DFT results

polar orthorhombic (Pca21) ZrO2 with La on 3.12% of the cation sites and H on 1.56% of the anion sites, stress-free, one quasi-random Zr31LaO63H cell, uniform polarization reversal through the tetragonal structure | r²SCAN (remark: the same calculation in r2SCAN+rVV10 missed its lab check; real films switch at far lower fields) | forward-switching intrinsic E_c, from the steepest gradient of the energy–polarization path: 9.7 MV/cm | intrinsic E_c from the steepest slope of the path (backward): 8.7 MV/cm
Ni2Al3 (P-3m1, #164), unsupported (10-10) film with a thickness of 1.11 nm, made, 10 atomic layers, Al-terminated on both sides, T = 300 K, transport along [1-210] | PBEsol on rescaled r²SCAN geometries (remark: not checked against measurements) | ballistic-limit G/W (chemical potential shift Δμ = -0.2 eV): 7.42 G₀/nm | ballistic-limit G/W (chemical potential shift Δμ = -0.1 eV): 6.85 G₀/nm | ballistic-limit G/W (chemical potential shift Δμ = +0.1 eV): 7.01 G₀/nm | ballistic-limit G/W (chemical potential shift Δμ = +0.2 eV): 7.95 G₀/nm
clean tungsten (110) surface, ordered monolayer of the phosphonic acid C6H2F5O3P (R-PO(OH)2 → RPO3H* + ½ H2, R = pentafluorophenyl), 2-molecule cell, 4.04 molecules/nm² | rev-vdW-DF2 (remark: not checked against measurements) | ΔE_rxn per molecule (vs uncoated surface + gas, negative if favourable): -3.13 eV | area-normalised energy of reaction between the uncoated substrate and the vapour (negative when exothermic): -12.6 eV/nm² | WF of the uncoated surface: 5.07 eV
monoclinic HfO2 (P21/c), F on O's site next to In on Hf's site, in its lowest form at each charge | HSEsol (remark: not checked against measurements) | ΔV_rel (q = -2, E_F = E_V): 10.7 Å³ | Ω_rel for q = -2 with E_F at the conduction-band minimum: 7.0 Å³ | dE_f/dε_∥ ((001) biaxial strain, tension positive, charge state -2, E_F = E_VBM): 0 meV/% | rate of change of formation energy with axial tensile strain, stress applied along [100] only, charge -2, electron chemical potential at the valence band maximum: -70 meV/%